Calculated properties

Y4Rh4PbSi3 (I4mm) was studied in HSE06, where its mean atomic volume equals 19.9 Å³ per atom.